DFT results

Hg3Be5S7Se in P3m1
functional: B1WC
calculated band gap: 1.36 eV

Hg5ZnSTe5 in P3m1
functional: r2SCAN-L
calculated band gap: 0.00 eV